Simulation summary

## monoclinic HfO2 (P21/c), interstitial Ta, net spin 1 μB at charge -2 and 0 μB at charge -3
HSE06 results
remark: one charge is never the lowest (negative U); such energies were too low in their lab check
E_abs for electron photoemission to the conduction band from q = -3 (vertical): 0.90 eV

## β-Si3N4 (P6_3/m), silicon-site antimony (Sb_Si), spin state with total moment 0 μB for defect charge -1 and 1 μB for defect charge -2
r²SCAN results
remark: it has rearranged away from the named sites; such energies were too low in their lab check
E_abs for electron photoemission to the conduction band from q = -2 (vertical): 1.67 eV
vertical photoluminescence energy for hole capture at charge -2: 3.32 eV

## monoclinic ZrO2 (P21/c), vacancy of O, on the O site with 4 Zr neighbours at a mean 2.21 Å, net spin 0 μB at charge 0 and 1 μB at charge -1
DD-r2SCAN results
remark: such values missed their lab check
E_abs for electron photoemission to the conduction band from q = -1 (vertical): 1.36 eV

## corundum (Al2O3), aluminum-site ruthenium (Ru_Al), total magnetization (μB): 1 for q = -2, 2 for q = -3, metastable minimum for q = -2
DD-r2SCAN results
remark: one charge is never the lowest (negative U); such values missed their lab check
E_abs for electron photoemission to the conduction band from q = -3 (vertical): 3.64 eV
vertical photoluminescence energy for hole capture at charge -3: 6.51 eV

## beta-Ga2O3 (C2/m), gallium-site platinum (Pt_Ga), Ga sublattice position coordinated by 6 O atoms, mean separation 2.00 Å, total spin magnetization 0 μB (charge state +1), 1 μB (charge state 0)
r²SCAN results
remark: such energies were too low in their lab check
E_abs for electron photoemission to the conduction band from q = 0 (vertical): 1.74 eV

## alpha-quartz SiO2 (P3221), C on O's site, net spin 1 μB at charge +1 and 2 μB at charge 0, in a metastable form at charge 0
HISS results
remark: one charge is never the lowest (negative U); such values missed their lab check
E_abs for electron photoemission to the conduction band from q = 0 (vertical): 5.95 eV
vertical photoluminescence energy for hole capture at charge 0: 3.03 eV

## InGaZnO4 (P2/m), gallium–vacancy defect pair (Ga_Zn–V_O), cation-ordered cell, O site with 3 In + 1 Zn neighbours and average bond length 2.12 Å, M = 0 μB at charge +3, M = 1 μB at charge +2
HISS results
remark: one charge is never the lowest (negative U); the pair isn't bound at some charges; such values missed their lab check
E_abs for electron photoemission to the conduction band from q = +2 (vertical): 2.01 eV
vertical photoluminescence energy for hole capture at charge +2: 2.03 eV